* PbNi3Sn4O12 (Im-3): PBE+U a-axis lattice constant 7.832 angstrom
* MoWLa$_{2}$N$_{6}$ (Pmm2), -2.4% axial strain in the [010] direction: GGA-PBE a-axis lattice constant 3.906 angstrom, unit-cell parameter b 7.602 angstrom, c-axis length 4.702 angstrom, crystallographic density D$_{x}$ 7.632 g/cc, average nearest-neighbor distance 2.015 angstrom, distance from nitrogen to the closest atom in its first coordination shell 1.777 angstrom
* AgLi$_{4}$F$_{5}$ (C2/m), +0.75% (001) biaxial strain: GGA-PBEsol a-axis lattice constant 9.631 angstrom, unit-cell parameter b 2.854 angstrom, c-axis length 7.965 angstrom, crystallographic density D$_{x}$ 3.904 g/cc, average nearest-neighbor distance 2.003 angstrom, distance from lithium to the closest atom in its first coordination shell 1.920 angstrom
* FeCo9 (P-6m2), at 1.5 GPa: GGA-PBE a-axis lattice constant 2.484 angstrom, c-axis length 20.24 angstrom, crystallographic density D$_{x}$ 9.003 g/cc, average nearest-neighbor distance 2.465 angstrom, distance from cobalt to the closest atom in its first coordination shell 2.459 angstrom, distance from cobalt to the furthest atom in its first coordination sphere 2.541 angstrom
* Ni$_{3}$Pd$_{3}$GeSi$_{2}$ (P$\bar{6}$): GGA-PBE a-axis lattice constant 6.232 angstrom, c-axis length 3.509 angstrom, crystallographic density D$_{x}$ 8.780 g/cc, average nearest-neighbor distance 2.398 angstrom
* FeRu (R-3m): GGA-PBEsol (remark: not the ground state) a-axis lattice constant 2.598 angstrom, c-axis length 12.48 angstrom, crystallographic density D$_{x}$ 10.71 g/cc, average nearest-neighbor distance 2.565 angstrom
* ordered W$_{0.5}$Mo$_{0.5}$Se$_{2}$, nanosheet, in-plane uniaxial ε = +3.6%, ⊥ shortest lattice translation: GGA-PBEsol a-axis lattice constant 3.249 angstrom, unit-cell parameter b 5.866 angstrom, average nearest-neighbor distance 2.520 angstrom, distance between the outermost atomic planes 3.303 angstrom, distance from tungsten to the closest atom in its first coordination shell 2.522 angstrom, distance from tungsten to the furthest atom in its first coordination sphere 2.543 angstrom
* ordered AuAl$_{1.25}$Ga$_{0.75}$ (P$\bar{4}$2m): GGA-PBE a-axis lattice constant 6.123 angstrom, c-axis length 6.064 angstrom, crystallographic density D$_{x}$ 8.269 g/cc, average nearest-neighbor distance 2.623 angstrom